| Formula | Space group | Case | Theory | Remark | Result | experimental value |
|---|---|---|---|---|---|---|
| thortveitite-type Mg$_{2}$As$_{2}$O$_{7}$ | C2/m | bismuth at the arsenic position, sublattice concentration 1/6 | DFT (PBE) | - | cell length a 6.698 Å; lattice constant b 8.696 Å; lattice parameter c 4.992 Å; average distance from the dopant site to its 4 nearest neighbors 2.010 Å; change in average atomic volume 4.230 % | - |
| Ti$_{12}$In$_{2}$GaSn | P$\bar{6}$m2 | - | PET-MAD-S 1.6 (machine-learned potential) | - | single-crystal elastic constant C44 50.64 GPa; highest Γ-point phonon frequency of the simulation cell 276.8 cm^-1 | - |
| TaSnSe$_{4}$ | P2/m | - | PET-OMat-S (machine-learned potential) | doubtful: it includes the strain energy of another functional's geometry | ΔE$_{f}$ -0.53 eV atom⁻¹ | - |
| SnGe$_{3}$ | P3m1 | neutral hydrogen at an interstitial site, cell size N$_{atoms}$ = 36 | r2SCAN meta-GGA | - | electronic density of states near the Fermi level (within about 0.4 eV) 0.128 states/eV per atom | - |
| CoFe | - | (010)-oriented film, ~12 Å slab cut parallel to {110} of the cubic parent structure, with W occupying the outermost Fe sites | DFT (PBEsol) | - | calculated band gap 0.00 eV | - |
| AlW$_{2}$Mo$_{3}$ | Pm | - | SevenNet-0 (machine-learned potential) | - | G$_{Hill}$ 20.75 GPa; Young's modulus (Voigt–Reuss–Hill average) 60.55 GPa; highest Γ-point phonon frequency of the simulation cell 282.5 cm^-1; formation energy referenced to the P2/m phases of WMo and AlMo 10.78 meV/atom; Voigt-Reuss-Hill Poisson ratio ν$_{VRH}$ 0.459; v$_{L}$ (polycrystal) 4.814 km/s | - |
| alpha-Ta | - | (001) slab, 4.9 Å thick film | DFT (PBEsol) | - | vacuum work function 3.84 eV | work function = 4.15 eV (single crystal, (001) face) |
| TaNbS$_{4}$ | P$\bar{3}$m1 | bromine at the sulfur position (site 1 of 4), dopant: Br, 12.5% | r2SCAN meta-GGA | - | electronic density of states near the Fermi level (within about 0.4 eV) 0.477 states/eV per atom | - |
| wurtzite AlN | - | germanium at the nitrogen position, doped at 1 in 24, biaxially strained by +2.4% in the (0001) plane | DFT (PBE) | - | total magnetic moment per cell 1 Bohr magnetons; maximum local spin moment 0.279 Bohr magnetons | - |
| MgSiO$_{3}$ | C2/m | (100) slab, 10.3 Å thick film | DFT (PBEsol) | - | specific surface energy 1.12 J m⁻² | - |
| WMoTe$_{4}$ | C2/m | two-dimensional structure, 3-layer slab | PBE+D3(BJ) | doubtful | hole effective mass m$_{h}$* harmonically averaged over directions 1.703 m₀ | - |
| Fe2CoPd | P4/mmm | - | WC | - | electronic density of states near the Fermi level (within about 0.2 eV) 0.681 states/eV per atom; mean Fermi speed 3.413 10⁵ m/s; spin polarization near the Fermi level -55.33 %; maximum local spin moment 2.904 Bohr magnetons | - |
| Sn3SiO8 | R-3 | - | DFT (PBE) | - | calculated largest spacing between adjacent energy levels near the Fermi level 1.360 eV; calculated E$_{gap}$ (HOMO-LUMO) 1.360 eV | - |
| ZrNb$_{3}$C$_{4}$ | R$\bar{3}$m | phosphorus at the carbon position (next to 6 Nb), sublattice concentration 1/16 | DFT (PBEsol) | - | electronic density of states near the Fermi level (within about 0.4 eV) 0.309 states/eV per atom | - |
| Ir2Ni | - | (0001) film, about 13 Å thick ({111} on the underlying cubic axes) | RPBE | - | vacuum work function 5.38 eV | - |
| WGeSi | I4mm | - | DFT (PBE) | - | lowest ω$_{opt}$(Γ) (< 0 if imaginary) 179.1 cm^-1 | - |
| NaHg2 | P6/mmm | - | r²SCAN+D4+SOC | doubtful | electronic density of states near the Fermi level (within about 0.2 eV) 0.397 states/eV per atom; mean Fermi speed 7.829 10⁵ m/s | - |
| Al$_{4}$PAs$_{3}$ | Pmm2 | - | HSE06@PBE | - | calculated band gap 1.97 eV | - |
| fluorite-type Al$_{2}$Au | - | - | DFT (PBEsol) | - | cell length a 6.000 Å | a = 5.997 Å (cF12) |
| CuO | P42/mmc | N substituting for O, 6.25% N | DFT (PBE) | - | cell length a 2.949 Å; lattice parameter c 5.151 Å; average distance from the dopant site to its 4 nearest neighbors 1.917 Å; change in average atomic volume -0.414 % | - |
| AgCrTe$_{2}$ | R3m | (11$\bar{2}$0) slab, 6.2 Å thick film | MACE-MPA-0 (machine-learned potential) | - | specific surface energy 0.35 J m⁻² | - |
| Ta$_{2}$NbN$_{3}$ | P3 | lead at the niobium position (3-fold site), sublattice concentration 1/6 | r2SCAN meta-GGA | - | electronic density of states near the Fermi level (within about 0.4 eV) 0.141 states/eV per atom | - |
| In$_{3}$Ga$_{2}$AsSb$_{4}$ | R3m | - | revPBE+D3(BJ) | - | calculated band gap 0.00 eV | - |
| Ru | - | (111)-oriented film, thickness ~13 Å, Rh replacing the outermost Ru atoms | DFT-LDA | - | vacuum work function 5.34 eV | - |